First-principles data

Calculations on butanal adsorbed on OH-terminated amorphous SiO2 (4.1 OH nm⁻²) (supercell area of 1.45 nm²) with r2SCAN+rVV10 (remark: not checked against measurements; one patch of a glass that a learned potential made; the slab has a lower form) yield a ΔE_ads for the molecularly adsorbed state (negative = stable) of -1.19 eV.